Computed values

CoSi2 (Fm-3m), free-standing 1.24 nm thick (100) film, 9 atomic layers, both faces Si-terminated, with 7.1 F atoms/nm² adsorbed in an ordered layer on the top face, 300 K, current along [001] by PBEsol on rescaled r2SCAN geometries (remark: not checked against measurements) → ballistic conductance per width (Fermi level shifted by -0.2 eV) 12.9 G₀/nm, ballistic conductance per width (Fermi level shifted by -0.1 eV) 12.6 G₀/nm, ballistic conductance per width (Fermi level shifted by +0.1 eV) 12.2 G₀/nm, ballistic conductance per width (Fermi level shifted by +0.2 eV) 10.9 G₀/nm